DFT results

ordered KTe0.5S1.5 in P21/c, monoclinic, Sb substitutional on Te, substituted fraction x = 1/4
functional: DFT-LDA
remark: doubtful: it includes the strain energy of another functional's geometry
substitution energy E_sub: 0.23 eV